Calculated properties

DFT-r2SCAN run on diamond cubic Si (space group No. 227), H(i)–N(i) center, charge 0, C1 symmetry, local vibrational mode: the 2nd highest of 4, a bend or wag of H across its bond to N (remark: the structure may be metastable in r2SCAN) finished: fraction of the mode's kinetic energy localized on the defect's H atom = 0.87, fraction of the mode's kinetic energy localized on the defect's N atom = 0.12, angular deviation from ⟨111⟩ of the motion of the hydrogen atom in the defect = 7 degrees
DFT-r2SCAN run on beta-Si3N4, P(Si)–V(Si) center, charge -3, Cs symmetry, local vibrational mode: the 2nd highest of 3 found about its light atoms, mostly of atoms other than the defect's P, in a phonon gap (remark: further local modes may be missing) finished: fraction of the mode's kinetic energy on an N atom 1.72 Å from the defect's P (larger fraction of 2 such atoms) = 0.39, kinetic energy distribution (KED) fraction for the more weakly contributing of 2 N atoms located 1.72 Å from the defect P = 0.26, fraction of the mode's kinetic energy localized on the defect's P atom = 0.05
DFT-r2SCAN run on wurtzite GaN (space group No. 186), Si(N) center, charge 0, Cs but nearly C3v symmetry, local vibrational mode: the 2nd highest of 3, in a phonon gap finished: fraction of the mode's kinetic energy localized on the defect's Si atom = 0.61, kinetic energy fraction of the mode localized on a Ga neighbor at 2.22 Å from the defect Si = 0.13, kinetic energy fraction of the mode localized on a Ga neighbor at 2.23 Å from the defect Si = 0.06, kinetic energy fraction of the mode localized on a Ga neighbor at 2.26 Å from the defect Si = 0.04, angle between the c axis and the displacement of the defect Si atom = 79 degrees
DFT-r2SCAN run on 4H-SiC (space group P63mc), C on Si's site next to Ti on Si's site, 4H polytype, charge 0, C1 symmetry, local vibrational mode: the 4th highest of 5 found about its light atoms, mostly of atoms other than the defect's C, in a phonon gap (remark: the defect has a further local mode, which wasn't calculated) finished: fraction of the mode's kinetic energy localized on the defect's C atom = 0.03
DFT-r2SCAN run on sapphire (Al2O3), H(i)–H(i) center, charge +2, C1 symmetry, local vibrational mode: the 5th highest of 6, shared by the defect's H and H finished: modal KE fraction on the other defect H = 0.45, mode kinetic energy fraction on one of the two defect H atoms = 0.44, fraction of the mode's kinetic energy on an O atom 0.99 Å from the defect's H (larger fraction of 2 such atoms) = 0.03, kinetic energy distribution (KED) fraction for the more weakly contributing of 2 O atoms located 0.99 Å from the defect H = 0.03, tilt of the oscillation direction away from the c-axis for the other H atom of the defect complex = 82 degrees
DFT-r2SCAN run on α-quartz SiO2 (space group P3221), vacancy of O next to interstitial H, charge -1, C1 symmetry, local vibrational mode: the highest of 2, mainly a stretch of Si-H finished: fraction of the mode's kinetic energy localized on the defect's H atom = 0.97, kinetic energy fraction of the mode localized on a Si neighbor at 1.53 Å from the defect H = 0.02, angle between the c axis and the displacement of the defect H atom = 61 degrees
DFT-r2SCAN run on monoclinic HfO2 (space group No. 14), Si(Hf)–H(i) center, charge +1, C1 symmetry, local vibrational mode: the 3rd highest of 6, mainly a stretch of O-Si finished: fractional contribution to the kinetic energy of the mode from one oxygen atom located 1.62 Å from the defect silicon = 0.49, fraction of the mode's kinetic energy localized on the defect's Si atom = 0.34, fractional contribution to the kinetic energy of the mode from one oxygen atom located 1.64 Å from the defect silicon = 0.09
DFT-r2SCAN run on InGaZnO4 (space group No. 10), N(O) center, Ga and Zn ordered in rows, charge +4, C1 symmetry, local vibrational mode: the highest of 3 found about its light atoms (remark: further local modes may be missing) finished: fraction of the mode's kinetic energy localized on the defect's N atom = 0.61, fractional contribution to the kinetic energy of the mode from one oxygen atom located 1.35 Å from the defect nitrogen = 0.29, fractional contribution to the kinetic energy of the mode from one oxygen atom located 1.38 Å from the defect nitrogen = 0.09